{"compound": "gas-phase ligand exchange Rh(hfac)(CO)2 + Al(CH3)2Cl → RhCl(CO)2 + Al(hfac)(CH3)2", "system": "hfac: hexafluoroacetylacetonate", "method": "ωB97X-D3(BJ)", "entropy change of the reaction at 298 K and 1 bar [J/(mol K)]": 4.7, "zero-point energy correction to the reaction enthalpy [kJ/mol]": 0.0}
{"compound": "the gas-phase ligand exchange VOCl3 + SiH(CH3)3 → VH(O)Cl2 + SiCl(CH3)3", "method": "ωB97X-D3(BJ)", "entropy change of the reaction at 298 K and 1 bar [J/(mol K)]": 14.0, "zero-point energy correction to the reaction enthalpy [kJ/mol]": -3.2}
{"compound": "the gas-phase protolysis SiH(OCH3)3 + H2 → SiH2(OCH3)2 + CH3OH", "method": "ωB97X-D3(BJ)", "entropy change of the reaction at 298 K and 1 bar [J/(mol K)]": 38.3, "zero-point energy correction to the reaction enthalpy [kJ/mol]": 17.4}
{"compound": "gas-phase proton-transfer ligand exchange between WO2Cl2 and CH3C(O)OH forming WO2(CH3C(O)O)Cl + HCl", "method": "ωB97X-D3(BJ)", "entropy change of the reaction at 298 K and 1 bar [J/(mol K)]": -27.9, "zero-point energy correction to the reaction enthalpy [kJ/mol]": -11.9}
{"compound": "gas-phase conversion of Pt(CH3)(NH2)(CO)2 to Pt(NH2)2(CO)2 via protonolysis by NH3 with release of CH4", "method": "ωB97X-D3(BJ)", "entropy change of the reaction at 298 K and 1 bar [J/(mol K)]": -19.9, "zero-point energy correction to the reaction enthalpy [kJ/mol]": 0.4}
{"compound": "the gas-phase silylation Ir(acac)(CO)2 + Si2Cl6 → Ir(SiCl3)(CO)2 + SiCl3OC(CH3)(CHC(CH3)(O))", "system": "acac: acetylacetonate", "method": "ωB97X-D3(BJ)", "remark": "an atom bridges the metal and another atom in the product", "entropy change of the reaction at 298 K and 1 bar [J/(mol K)]": 21.0, "zero-point energy correction to the reaction enthalpy [kJ/mol]": -2.0}